First-principles data

Crystal	System	Functional	Remark	Thermochemical threshold energy at 0 K [eV]
the gas-phase dissociative electron attachment e⁻ + BMe2(NHMe) → BMe(NHMe)⁻ + CH3	-	r²SCAN-D4//ωB97X-D3(BJ)	not checked against measurements	4.11
the gas-phase dissociative electron attachment e⁻ + VO2(OH) → VO2 + OH⁻	-	ωB97M-V//ωB97X-D3(BJ)	not checked against measurements; unsure, as CCSD(T) disagrees	2.76
gas-phase dissociative electron attachment e⁻ + AlCpCl → AlCl⁻ + Cp	-	B2GP-PLYP-D3(BJ)//ωB97X-D3(BJ)	not checked against measurements	1.50
gas-phase dissociative ionization e⁻ + nBuNH2 → CH3CH2CH2CHNH2 + H⁺ + 2 e⁻	parent molecule: butylamine	ωB97M-V//ωB97X-D3(BJ)	-	17.32
the gas-phase dissociative ionization e⁻ + CH2=C=O → CO⁺ + CH2 + 2 e⁻	parent molecule: ketene	ωB97M-V//ωB97X-D3(BJ)	unsure, as CCSD(T) disagrees	17.62
gas-phase dissociative electron attachment e⁻ + CHF2CHF → CHF=CHF + F⁻	parent molecule: 1,2,2-trifluoroethyl radical	CCSD(T)//ωB97X-D3(BJ)	not checked against measurements	-1.00
MoFCl3 + Cl⁻ channel of DEA to gaseous MoFCl4	-	PBE0-D3(BJ)//ωB97X-D3(BJ)	not checked against measurements	-1.43
gas-phase dissociative ionization e⁻ + tBuCHO → tBu⁺ + HCO + 2 e⁻	parent molecule: 2,2-dimethylpropanal	ωB97M-V//ωB97X-D3(BJ)	-	10.01